Calculated properties

monoclinic V₂Se₅ (P2₁/m) by rVV10 → density of states N(E) averaged over approximately EF ± 0.4 eV 0.494 states/eV per atom, near-EF spin polarization 48.73 %, maximum site-projected spin moment 1.158 μB
WRu3Ga2 (P4/mmm) by SCAN+rVV10 → density of states N(E) averaged over approximately EF ± 0.4 eV 0.526 states/eV per atom
tetragonal Zr₄FeCo (I422) by r2SCAN meta-GGA → density of states N(E) averaged over approximately EF ± 0.4 eV 0.939 states/eV per atom
monoclinic Y₆C₂NO₃ (C2/m), pressure: 4 GPa by DFT-LDA → density of states N(E) averaged over approximately EF ± 0.4 eV 0.136 states/eV per atom